Simulation summary

## monoclinic HfO2 [P21/c, monoclinic], copper interstitial adjacent to an yttrium-on-hafnium substitution, charge +1, spin 1/2, about C1 symmetry, nucleus: O with 1 Cu at 1.91 Å, 2 Hf at 2.10 to 2.18 Å and 1 Y at 2.26 Å, 1.91 Å from the atom with the most spin
r2SCAN on HSE06 geometries results
remark: in a test radical the isotropic part was over 25% off the all-electron value
isotropic ¹⁷O hyperfine coupling a: -42.8 MHz
axial ¹⁷O hyperfine coupling b (A∥ = a + 2b): -18.4 MHz

## sapphire (Al2O3), calcium-on-aluminum substitution, charge +2, spin 3/2, about C3 symmetry, nucleus: O with 4 Al at 1.88 to 2.13 Å and 1 O at 2.14 Å, with the most spin, mean of 3 alike
r2SCAN on HSE06 geometries results
remark: the ground state is unsure; in a test radical the isotropic part was over 25% off the all-electron value
isotropic ¹⁷O hyperfine coupling a: -24.8 MHz
axial ¹⁷O hyperfine coupling b (A∥ = a + 2b): -23.2 MHz

## monoclinic ZrO2 [P21/c], Ni on Zr's site, charge -1, spin 1/2, about C1 symmetry, nucleus: O with 1 Ni at 1.87 Å and 2 Zr at 2.06 to 2.14 Å, 1.87 Å from the atom with the most spin
DD-PBE0 on HSE06 geometries results
isotropic ¹⁷O hyperfine coupling a: -4.09 MHz
axial ¹⁷O hyperfine coupling b (A∥ = a + 2b): 4.91 MHz
quadrupole coupling eQVzz/h of ¹⁷O: -5.87 MHz
net spin on the atom (in its Voronoi cell): -0.037 electrons

## beta-Ga2O3 [C2/m], In on Ga's site next to S on O's site, charge +1, spin 1/2, on the O site with 3 Ga at a mean 1.91 Å and the Ga site with 6 O at a mean 2.00 Å, about C1 symmetry, nucleus: O with 3 Ga at 1.88 to 2.06 Å and 1 In at 2.18 Å, 3.05 Å from the atom with the most spin
r2SCAN on HSE06 geometries results
remark: this charge is never the stable one; in a test radical the isotropic part was over 25% off the all-electron value
isotropic ¹⁷O hyperfine coupling a: -11.7 MHz
axial ¹⁷O hyperfine coupling b (A∥ = a + 2b): -4.83 MHz

## HfZrO4 [Pc, monoclinic], yttrium-on-hafnium substitution adjacent to a fluorine-on-oxygen substitution, polar orthorhombic phase, Hf and Zr in alternate (001) planes, charge +1, spin 1/2, on the O site with 2 Hf and 1 Zr at a mean 2.11 Å, about C1 symmetry, nucleus: O with 2 Zr at 2.12 to 2.17 Å, 1 O at 2.35 Å and 1 Y at 2.35 Å, with the most spin
r2SCAN on HSE06 geometries results
remark: a lower, rearranged state exists; in a test radical the isotropic part was over 25% off the all-electron value
isotropic ¹⁷O hyperfine coupling a: -77.9 MHz
axial ¹⁷O hyperfine coupling b (A∥ = a + 2b): -86.1 MHz

## MgO, gallium-on-magnesium substitution, charge 0, spin 1/2, about Oh symmetry, nucleus: O with 6 Mg at 2.10 to 2.11 Å, 4.71 Å from the atom with the most spin, mean of 24 alike
PBEsol on HSE06 geometries results
remark: this charge is never the stable one
isotropic ¹⁷O hyperfine coupling a: -9.29 MHz
axial ¹⁷O hyperfine coupling b (A∥ = a + 2b): -0.19 MHz
quadrupole coupling eQVzz/h of ¹⁷O: 0.09 MHz
net spin on the atom (in its Voronoi cell): 0.003 electrons

## rutile GeO2, silver-on-germanium substitution, charge -1, spin 1, about D2h symmetry, nucleus: O with 3 Ge at 1.87 to 1.90 Å, 4.46 Å from the atom with the most spin, mean of 8 alike
hybrid DFT (HSE06) results
isotropic ¹⁷O hyperfine coupling a: -1.06 MHz
axial ¹⁷O hyperfine coupling b (A∥ = a + 2b): -0.74 MHz
quadrupole coupling eQVzz/h of ¹⁷O: 8.08 MHz
field-gradient asymmetry η: 0.15
net spin on the atom (in its Voronoi cell): 0.007 electrons
net p spin on the atom (in its PAW sphere): 0.006 electrons

## cubic Y2O3 [Ia-3], Ge on Y's site next to interstitial H, charge -1, spin 1/2, on the Y site with 6 O at a mean 2.28 Å, about C1 symmetry, nucleus: O with 1 Ge at 1.92 Å and 3 Y at 2.23 to 2.39 Å, 1.92 Å from the atom with the most spin
DD-PBE0 on HSE06 geometries results
remark: this charge is never the stable one
isotropic ¹⁷O hyperfine coupling a: -3.33 MHz
axial ¹⁷O hyperfine coupling b (A∥ = a + 2b): -7.88 MHz
quadrupole coupling eQVzz/h of ¹⁷O: -2.28 MHz
net spin on the atom (in its Voronoi cell): 0.054 electrons